Simulation summary

At the r2SCAN+rVV10 level, AsInS4 (space group #82) shows a net spin moment of 0.0 μB/atom.
According to r2SCAN+rVV10, Sb2Se2Te (space group #160) has a net spin moment of 0.0 μB/atom.
At the r2SCAN+rVV10 level, Mg2ZnTe3 (space group Cc) shows a net spin moment of 0.0 μB/atom.
At the r²SCAN level, Sr5Mo2N7 (space group P-1) shows a net spin moment of 0.0 μB/atom.
At the r²SCAN level, Tb2Ti2O7 (space group Fd-3m) (remark: 4f moments left out) shows a net spin moment of 0.0 μB/atom.
At the r²SCAN level, intermetallic La5Pt2Al3 (space group #63) shows a net spin moment of 0.0 μB/atom.
According to HSE06, wurtzite zinc sulfide has a net spin moment of 0.0 μB/atom.
At the r²SCAN level, Bi3O3Se (space group R-3) shows a net spin moment of 0.0 μB/atom.
At the r2SCAN+rVV10 level, Ca3Bi2O (space group Cmcm) shows a net spin moment of 0.0 μB/atom.
According to r2SCAN+rVV10, ClDyO3Sn (space group #12) (remark: 4f moments left out) has a net spin moment of 0.0 μB/atom.
According to r²SCAN, lanthanum silver oxysulfide (LaAgOS) (space group #129) has a net spin moment of 0.0 μB/atom.
According to PBEsol, the hafnium tantalum nitride HfTaN (space group #129) has a net spin moment of 0.0 μB/atom.
According to r²SCAN, BMgNaO3 (space group #15) has a net spin moment of 0.0 μB/atom.
At the HSE06 level, the lutetium silver selenide LuAgSe2 (space group #19) shows a net spin moment of 0.0 μB/atom.
At the r2SCAN+rVV10 level, the calcium erbium telluride Ca2Er3Te6 (space group #12) (remark: 4f moments left out) shows a net spin moment of 0.0 μB/atom.
At the r²SCAN level, F3MoNa3O3 (space group #146) shows a net spin moment of 0.0 μB/atom.